LiCuZn₂ in Immm
functional: DFT-r2SCAN
room-temperature resistivity: 4.6 μΩ cm

TiNbW2N4 in Pmm2
functional: DFT-PBEsol
room-temperature resistivity: 55.7 μΩ cm

GaAlNAs in R3m, +3.6% shear deformation between [0001] and [11-20]
functional: DFT-r2SCAN
remark: doubtful
room-temperature resistivity: 72.6 μΩ cm

TaPdSi in P-62m, in the unit cell of ZrPdSi
functional: DFT-PBEsol
remark: doubtful
room-temperature resistivity: 391.3 μΩ cm

SrBa in Pm-3m
functional: DFT-r2SCAN
remark: doubtful: two programs disagree under PBEsol
room-temperature resistivity: 42.4 μΩ cm

ScPt2Al in P63/mmc, on the lattice of ScPt2Sn
functional: DFT-r2SCAN
room-temperature resistivity: 28.5 μΩ cm

Ti₂VGe₂Si₄ in C222
functional: DFT-r2SCAN
room-temperature resistivity: 15.7 μΩ cm

Mg₂Ag₆B in Fm-3m, in the unit cell of Mg₂Pt₆B
functional: DFT-PBEsol
room-temperature resistivity: 12.4 μΩ cm